First-principles data

At the HSE06 on r2SCAN geometries level, an extra Fe atom in amorphous Si3N4 (charge +2, Fermi level at mid-gap, mean over cells' lowest sites) (remark: not checked against measurements; a learned potential made the glass; the guest binds to a flaw of the glass in some cells) shows a solution energy with a gas-phase Fe atom as reference of -2.51 eV.